Computed values

crystal & symmetry & functional & result \\
\hline
monoclinic ILuO3Ti & C2/m & r2SCAN+rVV10 & hole DOS mass mdh 3.0 mₑ; valence-band effective DOS at 300 K 1.3e+20 cm^-3; ΔE(VB1–VB2) 0.06 eV \\
orthorhombic Ca2HgPd2 & Immm & DFT (r2SCAN) & L* (CIELAB colour) 77; a* value -1; b* value 10; C* (CIELAB color) 10 \\
tetragonal CoCrFe2 & P4/mmm & DFT (r2SCAN) & L* (CIELAB colour) 84; a* value -2; b* value 1; C* (CIELAB color) 3 \\
CoPd3O6 & Cmmm & r2SCAN+U & V/N 10.9 Å³/atom \\
trigonal F2MgO6Se2 & P-3 & r2SCAN+rVV10 & ΔHf -1.41 eV per atom \\
tetragonal La2Mo2N5 & P4/mmm & DFT (r2SCAN) & imaginary part of the dielectric constant due to interband transitions at 0.5 eV 7.8; imaginary part of the dielectric constant due to interband transitions at 0.75 eV 18; imaginary part of the dielectric constant due to interband transitions at 1 eV 16; imaginary part of the dielectric constant due to interband transitions at 1.25 eV 12; imaginary part of the dielectric constant due to interband transitions at 1.5 eV 10; imaginary part of the dielectric constant due to interband transitions at 2 eV 12 \\
tetragonal CaPRu & P4/nmm & DFT (r2SCAN) & V/N 18.5 Å³/atom \\
triclinic C16H11N3PtS4 & P-1 & r2SCAN+rVV10 & V/N 11.4 Å³/atom \\
trigonal CaGe2In2 & P-3m1 & DFT (r2SCAN) & imaginary part of the dielectric constant due to interband transitions at 3 eV 27; imaginary part of the dielectric constant due to interband transitions at 5 eV 8.1 \\
Y2Ru5SiB2 & P4/mbm & DFT (r2SCAN) & average net Bader charge per Y atom 1.60 e; average net Bader charge per Ru atom -0.51 e; average net Bader charge per Si atom 0.17 e; average net Bader charge per B atom -0.42 e \\
triclinic C14H18Cl2N2Pd & P-1 & r2SCAN+rVV10 & calculated direct band gap 2.79 eV \\
Sc2Cu5Al5 & Pmmm & DFT (r2SCAN) & elastic constant C44 75.1 GPa; elastic constant C55 86.1 GPa; elastic constant C66 80.7 GPa \\